Calculated properties

r2SCAN+D3(BJ) gives orthorhombic F₆NO₂V (space group Cmmm, no. 65) (under 1 GPa) (remark: without LO-TO splitting) a highest Γ-point phonon frequency of 2455 1/cm.